1. Sc6LuGaO [F-43m]: SevenNet-0 (machine-learned potential) (remark: without LO-TO splitting) highest zone-center phonon frequency 352 cm⁻¹
2. Zr2CoRuSi2 [C2/m]: DFT-PBEsol (remark: without LO-TO splitting) highest zone-center phonon frequency 406 cm⁻¹
3. LaLuAu2O6 [R32]: SevenNet-l3i5 (machine-learned potential) (remark: without LO-TO splitting) highest zone-center phonon frequency 488 cm⁻¹
4. WMn2Zn [P4/mmm]: DFT-HSE06 (remark: doubtful; without LO-TO splitting) highest zone-center phonon frequency 239 cm⁻¹
5. C8H6O4 [P-1], pressure: 4 GPa: r²SCAN+D3(BJ) (remark: without LO-TO splitting) highest zone-center phonon frequency 3305 cm⁻¹
6. Xe [P63/mmc], pressure: 4.5 GPa: rVV10 (remark: without LO-TO splitting) highest zone-center phonon frequency 107 cm⁻¹
7. La4Au3Cu [Pmm2]: PET-OMat-S (machine-learned potential) (remark: without LO-TO splitting) highest zone-center phonon frequency 112 cm⁻¹
8. Co13Sn3 [Pm-3m]: PET-OMat-S (machine-learned potential) (remark: without LO-TO splitting) highest zone-center phonon frequency 253 cm⁻¹
9. VTa3C3Si [R3m]: MACE-MPA-0 (machine-learned potential) (remark: without LO-TO splitting) highest zone-center phonon frequency 617 cm⁻¹
10. AgLi2LaBi2 [P-3m1]: DFT-r2SCAN (remark: without LO-TO splitting) highest zone-center phonon frequency 321 cm⁻¹
11. C4H4O2 [P-1], pressure: 2 GPa: r²SCAN+D3(BJ) (remark: without LO-TO splitting) highest zone-center phonon frequency 3136 cm⁻¹
12. LaSrO2Br [I4mm]: DFT-PBEsol (remark: without LO-TO splitting) highest zone-center phonon frequency 437 cm⁻¹